Calculated properties

r²SCAN on r²SCAN+rVV10 geometries run on a free-standing (010) film of 6 cation layers cut from polar orthorhombic (Pca21) HfO2, polar axis c, with 2 HCl taken up on each face per 26 Å² cell (remark: not checked against measurements) finished: specific surface energy (mean of both faces, relative to the crystal and free HCl at 0 K) = -0.21 J m⁻², relative energy ΔE taking the bulk m-phase (P21/c) and isolated HCl at 0 K as zero = 2.8 meV per cation, bulk energy difference ΔE, parent phase minus monoclinic (P21/c) phase = 61.7 meV per cation, reaction energy per HCl taken up by the bare film (negative if exothermic) = -1.885 eV